DFT-HSE06 predicts that CsRbSr₂F₆ (Fm3̄m, #225) has a theoretical band gap Eg of 8.1 eV.

DFT-HSE06 gives Ba₂SrCl₆ (P6̄2m, #189) a theoretical band gap Eg of 5.7 eV.

DFT-PBE predicts that Y3As2 (P4/mbm) has a theoretical band gap Eg of 0.0 eV.

DFT-HSE06 gives RbK5S3 (Imm2) a theoretical band gap Eg of 3.2 eV.

DFT-PBE predicts that Co₂ZrIn (Fm3̄m, #225) has a theoretical band gap Eg of 0.0 eV.

DFT-HSE06 predicts that Cu₄BS₃ (R3̄, #148) has a theoretical band gap Eg of 1.8 eV.

DFT-HSE06 predicts that Ac₃AgGeS₇ (P6₃, #173) has a theoretical band gap Eg of 3.1 eV.

DFT-r2SCAN gives Sc4Ru3Cu4Zn7 (P4/mmm) a theoretical band gap Eg of 0.0 eV.